First-principles data

| compound | symmetry | method | mixing energy relative to MgLaMn2Al and MgScMn2Al in the I-4m2 structure [meV/atom] | ν (Hill average) | polycrystalline longitudinal sound velocity [km/s] | transverse acoustic velocity vT in polycrystalline form [km/s] | Debye temperature (elastic) [K] |
|---|---|---|---|---|---|---|---|
| orthorhombic Mg2LaScMn4Al2 | C222, No. 21 | GGA-PBEsol | 13.16 | 0.316 | 5.220 | 2.707 | 346.5 |